DFT results

At the PET-MAD-S 1.6 (machine-learned potential) level, Cu2InAlS2TeSe [P1] shows a volume per atom of 22.6 Å^3/atom.
At the DFT (PBEsol) level, hexagonal MoZrN2 (molybdenum zirconium nitride) [P-6m2] shows a volume per atom of 10.7 Å^3/atom.
According to DFT (PBEsol), PtCoGeSi [Pm] (on the lattice of PtPdGeSi) has a DOS within ~0.2 eV of EF of 0.359 states/eV per atom.
At the r2SCAN meta-GGA level, MgCdSSe [R3m] (on the lattice of MgZnSSe) shows an electron effective mass m* of 0.20 m_0.
At the DFT (PBEsol) level, CdSc4Sb4Se [R3m] (on the lattice of CdAl4Sb4Se) shows a computed min. direct gap of 0.776 eV.
At the r2SCAN+D3(BJ) level, triclinic C6H4BrNO2 [P-1] (pressure: 1.5 GPa) (remark: doubtful) shows an electron effective mass m* of 1.23 m_0.
At the r2SCAN meta-GGA level, monoclinic Sc6Ni3Zn3BC2 [C2/m] shows a volume per atom of 15.5 Å^3/atom.
At the SevenNet-l3i5 (machine-learned potential) level, trigonal La2Y3LuO9 (lanthanum yttrium lutetium oxide) [P3m1] (biaxial ε∥ = -1.6%, (10-10) plane) shows a volume per atom of 14.5 Å^3/atom.